DFT results

LuHCl (R-3m, #166) by r²SCAN+SOC (remark: The undoped crystal's own electrons and holes change the coefficient by 10 μV/K or more up to 10²⁰ per cm³ at 300 K, up to 10²⁰ at 600 K and up to 10²⁰ at 900 K, and the second set's often at heavier doping and lower temperature too. Those values, of which some even have their sign reversed, hang on the overlap, and on giving electrons and holes the same relaxation time. r2SCAN can close a real gap. HSE06 gives these bands no gap) → undoped Seebeck coefficient at 300 K -23 uV/K, undoped Seebeck coefficient at 600 K -32 uV/K, undoped Seebeck coefficient at 900 K -35 uV/K